DFT results

compound & space group & method & remark & energy of mixing from K2CaSn2S4 and K2CaGe2S4 in the C2/m structure [meV/atom] \\
\hline
K2CaSnGeS4 & Cm, monoclinic & PBEsol & doubtful: the cell and its end members may not have kept one structure & 1.433 \\